* BaSr2CaTe4 (space group P2/m): r²SCAN+rVV10 energy of formation -2.00 eV/atom
* RbAs<sub>2</sub>Cl<sub>8</sub> (space group C2/m, #12): r²SCAN+rVV10 energy of formation -1.02 eV/atom
* CaCuTeO<sub>5</sub> (space group C2/c, #15): r²SCAN+U energy of formation -1.71 eV/atom
* SrAg<sub>3</sub>Cd<sub>2</sub> (space group P6/mmm, #191): r2SCAN energy of formation -0.23 eV/atom
* ZrNb<sub>2</sub>Ge (space group Cmcm, #63): r2SCAN energy of formation -0.56 eV/atom
* Pd<sub>3</sub>Pt<sub>4</sub>In<sub>2</sub> (space group C2/m, #12): r2SCAN energy of formation -0.41 eV/atom
* CaNi<sub>2</sub>RuO<sub>6</sub> (space group R3, #146): r²SCAN+U energy of formation -1.57 eV/atom
* V<sub>8</sub>Ga<sub>2</sub>Al (space group C2/m, #12): r2SCAN energy of formation -0.22 eV/atom